DFT-r2SCAN predicts that the ytterbium magnesium hydride YbMgH4 (Cmc21) has a hole effective mass along a of 7.2 m₀, a mh* along c of 11 m₀ and a hole effective mass along the b axis of 31 m₀.